Computed values

Q: What does ωB97M-V//ωB97X-D3(BJ) give for WBr6⁻(g) → WBr5(g) + Br⁻(g) (remark: not checked against measurements; far from the other functionals)?
A: The dissociation energy at 0 K is 2.30 eV.

Task: estimate the ωB97M-V//ωB97X-D3(BJ) result for the gas-phase dissociation tBuCHO⁺ → (CH3)2CCHO⁺ + CH3 (parent molecule: 2,2-dimethylpropanal) (remark: not checked against measurements).
Answer: dissociation energy at 0 K 1.95 eV

Q: What does ωB97M-V//ωB97X-D3(BJ) give for the gas-phase dissociation Ti(NMe2)2(OH)2⁺ → Ti(NMe2)2(OH)⁺ + OH (remark: not checked against measurements)?
A: The dissociation energy at 0 K is 3.81 eV.

Q: What does ωB97M-V//ωB97X-D3(BJ) give for the gas-phase fragmentation of Se(CF3)Cl⁺ to Cl⁺ and neutral Se(CF3) (remark: not checked against measurements)?
A: The dissociation energy at 0 K is 5.94 eV.

Q: What does ωB97M-V//ωB97X-D3(BJ) give for the NSi2H6⁻ + SiH2 fragmentation channel of gas-phase SiH2(NSi2H6)⁻ (remark: not checked against measurements)?
A: The dissociation energy at 0 K is 2.43 eV.

Q: What does ωB97M-V//ωB97X-D3(BJ) give for the fragmentation of gaseous OsH2⁺ to OsH⁺ and a neutral H atom (remark: not checked against measurements)?
A: The dissociation energy at 0 K is 2.73 eV.

Task: estimate the ωB97M-V//ωB97X-D3(BJ) result for PHF⁻(g) → PH⁻(g) + F(g) (remark: not checked against measurements).
Answer: dissociation energy at 0 K 4.80 eV

Task: estimate the ωB97M-V//ωB97X-D3(BJ) result for AlOF2⁻(g) → AlF2⁻(g) + O(g) (remark: not checked against measurements).
Answer: dissociation energy at 0 K 5.91 eV